compound; space group; functional; remark; ΔEf [eV atom⁻¹]
tetragonal La2CoO4; I4/mmm; HSE; doubtful: it includes the strain energy of another functional's geometry; -2.92
In5GaP3Sb3; Pmm2; SevenNet-l3i5 (machine-learned potential); -; -0.16
ordered Al2SiSe0.5S0.5; Aem2; GGA-PBEsol; -; -0.27
ordered PbS0.625Se0.125Te0.25; P2/m; r²SCAN; -; -0.61
TaMoS2Se2; R3m; r²SCAN+D3(BJ); -; -0.98
Ba2Ag2ZnO2Se2; I4/mmm; HSE; -; -1.51
tricalcium tellurate (Ca3TeO6); R-3; LAK; -; -2.67
Y3Te2S2; C2/m; MACE-MPA-0 (machine-learned potential); -; -1.74
full-Heusler ZrCo2Ga; -; GGA-PBEsol; -; -0.45
TaMo3Se7Te; P3m1; DFT-LDA; doubtful: it includes the strain energy of another functional's geometry; -0.68
SrPt4O8; R-3m; WC; doubtful: it includes the strain energy of another functional's geometry; -0.86
PbGe2SSe2; P3m1; HSE; doubtful: it includes the strain energy of another functional's geometry; -0.26
SbBTe; R-3m; r²SCAN; doubtful: it includes the strain energy of another functional's geometry; 0.59
LaCo2Zn2; I4/mmm; MACE-MPA-0 (machine-learned potential); -; -0.14
thortveitite-type scandium pyrosilicate; -; r²SCAN; -; -3.48
V3Re5; P4/mmm; PET-OMat-S (machine-learned potential); -; -0.22
Co3CuIn4; P3m1; MS-B86bl; doubtful: it includes the strain energy of another functional's geometry; 0.31
ordered Mg0.8Hg0.2Se; R-3m; GGA-PBEsol; -; -1.00
GaBAs2; Pmc21; HSE; -; -0.14
Rb2AuRhF6; Fm-3m; r²SCAN; -; -2.07
LiLa2O3H; Immm; r²SCAN; -; -2.85
BiSbSeTe2; R3m; rVV10; -; -0.22
CaAg5AlGa; Cmcm; PET-OMat-S (machine-learned potential); -; -0.13
Mg4RuCu3; P4/mmm; r²SCAN; -; -0.03